DFT results

formula	space group	functional	result
WVHf	Imma, no. 74	PET-OMat-S (machine-learned potential)	shear modulus (Hill average) 49.46 GPa; Young's modulus (Hill average) 135.4 GPa; Poisson's ratio (Hill average) 0.368; longitudinal speed of sound in a polycrystal 4.238 km/s; transverse speed of sound in a polycrystal 1.935 km/s; elastic Debye temperature 251.0 K
InSc2N3	Immm	PBE	shear modulus (Hill average) 117.6 GPa; Young's modulus (Hill average) 291.0 GPa
CaZnO2	P3m1	rigid-ion Morse (force field)	shear modulus (Hill average) 10.27 GPa; Young's modulus (Hill average) 29.69 GPa; elastic constant C11 106.3 GPa; elastic constant C12 70.95 GPa; elastic constant C13 82.47 GPa; elastic constant C33 173.7 GPa
FeCoCu	P3m1	MACE-MPA-0 (machine-learned potential)	shear modulus (Hill average) 54.27 GPa; Young's modulus (Hill average) 145.0 GPa; elastic constant C11 256.4 GPa; elastic constant C12 113.9 GPa; elastic constant C13 82.43 GPa; elastic constant C33 261.2 GPa